{"formula": "clean Cu(111) compared with amorphous Ta2O5 with an OH density of 4.7 nm⁻²", "case": "initial uptake of HfCl4 after the inhibitor 3-hexyne (100 Pa; a layer with a one-molecule gap in each cell wherever it stays), 10 Pa precursor partial pressure", "xc": "transition-state theory on rev-vdW-DF2//r2SCAN+rVV10 (no better than guessing on published processes)", "remark": "this method missed its lab check on sticking probabilities; first steps on ideal surfaces, not a film's selectivity; one patch of a glass that a learned potential made; the limits are for a further step that takes 1 s or no time; the slab has a lower form; this approach missed its lab check on selectivity; uptake on Ta2O5 may be too high", "lower bound on the uptake rate on Cu(111) relative to that on Ta2O5 at 150 °C, as log10": -8.8, "lower bound on the uptake rate on Cu(111) relative to that on Ta2O5 at 350 °C, as log10": -11.1, "orders of magnitude by which uptake on Cu(111) is faster than on Ta2O5 at 150 °C, upper limit": 0.0, "orders of magnitude by which uptake on Cu(111) is faster than on Ta2O5 at 350 °C, upper limit": -0.1}